crystal, space group, functional, remark, formation energy from the elements [eV per atom]
TaSbO5, Pmmm, revTPSS, doubtful: it includes the strain energy of another functional's geometry, -2.0
Na2LiAs3S6, P2/m, PBEsol, doubtful: it includes the strain energy of another functional's geometry, -0.4
HfVN2, P-6m2, r2SCAN, doubtful: it includes the strain energy of another functional's geometry, -1.3
Au3Sb, P-6m2, r2SCAN, doubtful: it includes the strain energy of another functional's geometry, 0.2
W3TaSi5, Cm, PBEsol, -, -0.3
ReVS2Se2, P-6m2, PET-OMat-S (machine-learned potential), doubtful: it includes the strain energy of another functional's geometry, -0.5
K6NCl3, Fm-3m, PET-MAD-S 1.6 (machine-learned potential), -, -1.1
Pd2Pt3Ni3, Pmmm, PBE, doubtful: it includes the strain energy of another functional's geometry, 0.0